DFT results

## PtAgCuIn (Pmmm)
PBE results
density ρ: 12.03 g/cm^3
mean nearest-neighbour distance: 2.807 Å
a-axis lattice constant: 3.957 Å
length of lattice vector b: 3.982 Å
cell parameter along the c axis: 4.215 Å
In-site bond length averaged over the 12 nearest neighbours: 2.866 Å